crystal  space group  theory  result
Cs2ScGaS4  Fddd  r2SCAN+rVV10  electron DOS effective mass 0.61 mₑ; electron effective density of states (Nc) at 300 K 1.2e+19 per cm³; energy separation between the two lowest conduction bands 0.15 eV; effective hole mass 2.0 mₑ; density of states effective mass of holes 2.8 mₑ; effective density of states for holes at T = 300 K 1.1e+20 per cm³
CrVWO6  P-31c  r2SCAN+U  first-order pressure coefficient of the electronic gap -18.2 meV/GPa; calculated volumetric deformation potential of the energy gap 3.63 eV; calculated change in the smallest direct energy gap per unit volumetric strain 2.88 eV; logarithmic volume derivative of the magnetic moment 0.12; incompressibility K 199 GPa
Rb2CaCuCl5  Cmc2_1  r2SCAN+rVV10  calcium electric field gradient (Vzz) 1.29 ×10²¹ V/m²; EFG asymmetry (Ca) 0.84; Ca quadrupolar coupling magnitude 1.28 MHz; max. NQR freq. (Ca) 0.253 MHz; copper electric field gradient (Vzz) 5.90 ×10²¹ V/m²; EFG asymmetry (Cu) 0.34
Co2Rh3Pd  Cmcm  r2SCAN meta-GGA  μ_Pd 0.35 μ_B
Y2AgSn  P2_1/m  r2SCAN meta-GGA  silver electric field gradient (Vzz) 12.7 ×10²¹ V/m²; EFG asymmetry (Ag) 0.46; tin electric field gradient (Vzz) -1.15 ×10²¹ V/m²; EFG asymmetry (Sn) 0.42
dirhenium decachloride  P2_1/c  r2SCAN+rVV10  average QTAIM atomic volume of Re 12.6 Å^3; average QTAIM atomic volume of Cl 26.7 Å^3
D019 Co3Pt  P6_3/mmc  r2SCAN meta-GGA  μ_Co 2.05 μ_B; μ_Pt 0.35 μ_B
BaAg6Au6  Immm  r2SCAN meta-GGA  formation energy from the elements -0.2 eV per atom
NaBaSbS3  P2_1/c  r2SCAN+rVV10  ⟨q_Bader⟩(Na) 0.86 e; ⟨q_Bader⟩(Ba) 1.49 e; ⟨q_Bader⟩(Sb) 1.11 e; ⟨q_Bader⟩(S) -1.16 e
Ca2MnNb2O8  C2/c  r2SCAN+U  NN Nb–O separation 1.85 Å; NN Mn–O separation 2.14 Å; NN Ca–O separation 2.22 Å
YSc2RhGa3Ge2  Amm2  r2SCAN meta-GGA  modulus of rigidity 69.8 GPa; modulus of elasticity 172 GPa; Poisson coefficient 0.23; theoretical density 6.52 g/cm^3; incompressibility K 105 GPa; elastic anisotropy (universal index) 0.22
HfWGa  Pmmn  r2SCAN meta-GGA  optical reflectivity R at 450 nm 52 %; optical reflectivity R at 550 nm 49 %; optical reflectivity R at 633 nm 50 %; optical reflectivity R at 650 nm 51 %
BaHfIr  P4/nmm  r2SCAN meta-GGA  Re(ε) at 633 nm -1.7; ε2 at 633 nm 19
cobalt(II) orthoborate  P2_12_12  r2SCAN+U  total magnetic moment per atom 0.0 μB/atom
SrLa2Fe3O9  P21/c  r2SCAN+U  NN Fe–O separation 1.96 Å; NN La–O separation 2.42 Å; NN Sr–O separation 2.52 Å
NbCoRhPd  Pmmm  r2SCAN meta-GGA  total magnetic moment per atom 0.0 μB/atom
Pd4Pt3Cu2  C2/m  r2SCAN meta-GGA  unscreened intraband plasma energy 4.40 eV; minimum unscreened plasma energy over polarizations 3.60 eV; plasmonic quality factor −ε1/ε2 at 633 nm 0.90; solar absorptance at zero transmittance 24 %; visible light transmittance of a 10 nm film 21 %; hyperbolic window width 0.00 eV
LaNi2Si  R-3m  r2SCAN meta-GGA  average QTAIM atomic volume of La 22.4 Å^3; average QTAIM atomic volume of Ni 15.2 Å^3; average QTAIM atomic volume of Si 16.6 Å^3
Zr8ZnC4  I4/m  r2SCAN meta-GGA  bulk resistivity times mean free path along the axis where the product is largest 32.0 ×10⁻¹⁶ Ω m²
La4Pd3Cu  Pmm2  r2SCAN meta-GGA  average QTAIM atomic volume of La 24.2 Å^3; average QTAIM atomic volume of Pd 27.9 Å^3; average QTAIM atomic volume of Cu 24.2 Å^3
MgNi2Sn2  Pmmn  r2SCAN meta-GGA  density of electronic states at εF 0.38 per eV per atom
RbNp2SbS8  Cm  r2SCAN+rVV10 shifted to the HSE06 gap  refractive index in the long-wavelength limit 2.47; high-frequency dielectric constant 6.08; n at 589 nm 2.71; double refraction at long wavelengths 0.356; birefringence (λ = 589 nm) 0.511; direct absorption onset at α = 1 μm⁻¹ 2.27 eV
RbPdPS4  I4/mcm  r2SCAN+rVV10  hole effective mass mh* in the (001) plane 6.0 mₑ; hole effective mass along [001] 1.1 mₑ
NbVPd14  P4/mmm  r2SCAN meta-GGA  n(Nb 4d) per atom summed over filled states 3.9; band center ε_4d − EF of occupied Nb states -3.35 eV; n(V 3d) per atom summed over filled states 3.6; band center ε_3d − EF of occupied V states -2.12 eV; n(Pd 4d) per atom summed over filled states 9.3; band center ε_4d − EF of occupied Pd states -2.78 eV